1. Cu2ScGaS4 [#82]: DFT-PBEsol incompressibility 84 GPa
2. MgHf2Ti [#123]: DFT-HSE06 incompressibility 80 GPa
3. LiZn2ScSe4 [#121]: MACE-MPA-0 (machine-learned potential) incompressibility 41 GPa
4. hcp Cu [P63/mmc]: DFT-PBEsol (remark: doubtful: two programs disagree under PBEsol) incompressibility 164 GPa [experiment: Cu (Fm-3m): bulk modulus = 139 GPa (single crystal, from elastic constants)]
5. ZrRhPdCu [#47]: PET-OMat-S (machine-learned potential) incompressibility 169 GPa
6. Hf4PtPd [#123]: DFT-PBEsol incompressibility 156 GPa
7. In2GaBBi2Sb2 [#25]: DFT-PBEsol incompressibility 47 GPa
8. Cd2B [#164]: DFT-PBEsol incompressibility 87 GPa
9. Pt4NiAu [P4/mmm]: EAM (force field) incompressibility 217 GPa
10. Y2AlInI8 [P-1]: rVV10 incompressibility 14 GPa
11. WFeCoSi [#216]: PET-OMat-S (machine-learned potential) incompressibility 247 GPa
12. Rb2AuI [#63]: PET-MAD-S 1.6 (machine-learned potential) incompressibility 11 GPa
13. PoTe3Cl4 [Cm]: rVV10 incompressibility 22 GPa
14. K2BaSrI6 [#12]: PET-OMat-S (machine-learned potential) incompressibility 11 GPa
15. ZrHf2S2Se4 [#156]: rVV10 incompressibility 37 GPa
16. ScPO4 [P21/c]: DFT-PBEsol incompressibility 215 GPa
17. HfGeP [#129]: HISS incompressibility 135 GPa
18. V3Ni [Pm-3n]: PET-OMAD-S (machine-learned potential) incompressibility 201 GPa
19. Ti3Ru [#71]: MACE-MPA-0 (machine-learned potential) incompressibility 162 GPa
20. Ca3PbS4 [#123]: DFT-PBEsol incompressibility 61 GPa
21. Zn3Al [Pm-3m]: DFT-PBEsol incompressibility 86 GPa
22. La2PdZnO6 [#148]: DFT-PBEsol incompressibility 166 GPa
23. CuAl2BiSe2 [I-4m2]: DFT-PBEsol incompressibility 60 GPa
24. rock-salt BaO [Fm-3m]: AFQMC incompressibility 80 GPa [experiment: bulk modulus = 66.2 GPa (halite, isothermal)]